Calculated properties

Q: What does HSE06+D3 give for C16H10ZnN4O2 (P-1) (at 2 GPa)?
A: The lattice parameter a is 3.619 Å, the length of lattice vector b is 8.296 Å, the c-axis length is 10.28 Å, the ρ$_{calc}$ is 1.977 g cm⁻³, the average nearest-neighbor distance is 1.195 Å and the shortest O nearest-neighbour distance is 1.285 Å.

Task: estimate the r²SCAN result for AlBiO$_3$ (No. 12) ((001) plane strained biaxially by +2%).
Answer: lattice parameter a 9.856 Å, length of lattice vector b 3.946 Å, c-axis length 6.452 Å, ρ$_{calc}$ 7.599 g cm⁻³, average nearest-neighbor distance 1.933 Å and shortest Al nearest-neighbour distance 1.861 Å
Experimentally, unstrained AlBiO3 (perovskite, R3c) has a density of 8.201 g/cm³ (from unit-cell volume).